formula & space group & system & theory & remark & substitution energy E_sub [eV] \\
\hline
Ba₄AgZn & P4/mmm & point defect Al_Zn, substituted fraction x = 1/4 & PET-OMat-S (machine-learned potential) & - & 0.10 \\
La2Pt3As & Fmmm & P substituting for As, 1 in 6 & DFT-HSE06 & - & -0.33 \\
Ta₂MoCo₉ & P4/mmm & point defect Cu_Co (site 3 of 4), substituted fraction x = 1/36 & DFT-PBEsol & - & 0.58 \\
Sc₃InO & R-3m & point defect S_O, substituted fraction x = 1/7 & optPBE-vdW & doubtful: it includes the strain energy of another functional's geometry & 3.24 \\